Calculated properties

| compound | space group | system | method | remark | result |
|---|---|---|---|---|---|
| ReFePt₂ | Pmmm | - | PET-OMat-S (machine-learned potential) | not the ground state | heat of formation -0.10 eV atom⁻¹ |
| rock-salt MgS | Fm-3m | - | PBE+SOC | - | Poisson's ratio (Voigt–Reuss–Hill average) 0.217; isotropic aggregate VP 7.413 km s⁻¹; transverse wave speed cT in a polycrystalline solid 4.458 km s⁻¹; Debye temperature from elastic constants 562.1 K |
| K8CrO6 | P63cm | - | PBE+U | - | heat of formation -1.59 eV atom⁻¹ |
| CdZn₃S₂Se₂ | R3m | (112̄0)-plane biaxial strain: -1.2% | DFT (PBEsol) | doubtful | static k value 9.8 |
| TaMo2N3 | P-3m1 | - | PET-MAD-S 1.6 (machine-learned potential) | without LO-TO splitting | highest optical phonon frequency at Γ 529 1/cm |
| ZrSiO₄ | F4̄3m | - | rSCAN | - | computed direct band gap 5.418 eV |
| HfPtS₄ | P2/m | - | PBE+D3(BJ) | - | me* 0.43 m_e |
| In₂GaSe₃ | - | freestanding sheet | rSCAN | - | conduction band minimum below the vacuum level 4.05 eV |